Simulation summary

## a shorted capacitor of wurtzite Al0.67Sc0.33N (0001) between Ti-ended TiN(111) electrodes, 8 cation planes thick, ordered alloy with zigzag chains of the rarer cation, rock-salt TiN strained to fit the film, abrupt single-domain model, polarized from bottom to top, with one added N atom in the bottom electrode, one per 55 Å², neutral cell
PBEsol with a finer k-mesh on r2SCAN+rVV10 geometries results
remark: not checked against measurements; the electrode is strained by up to 5.6%; an electrode reconstructed; the added atom left the layer that it was put in
formation energy of the added N (relative to N2 at 0 K, uncorrected): 5.10 eV